low-cristobalite SiO2(101) (single-silanol coverage: 4.9 nm⁻²), band of the Mo-O stretch of O bonded to Mo and Si (mixed with the Si-O stretch of O bonded to Mo and Si; one mode per cell) at the reacting site before the step O-MoCl4* + AlEt3 → O-MoEtCl3* + AlEt2Cl (earlier: MoCl5 binds at O-H and loses Cl as HCl), 1.6 nm² per periodic cell; rev-vdW-DF2 (remark: such values missed their lab check in r2SCAN+rVV10); harmonic wavenumber: 921 cm-1